DFT results

compound  system  method  remark  core-level O 1s binding-energy shift (relative to its element's mean in the defect-free film) [eV]
amorphous InGaZnO₄ quenched at 3 K/ps  O atom (neighbours Ga at 1.82 Å (which has 4 O), Zn at 2.03 Å (4 O), In at 2.10 Å (6 O)), pristine structure from quench run 5  LAK ΔSCF on r²SCAN geometries  not checked against measurements; a learned potential made the glass  -0.05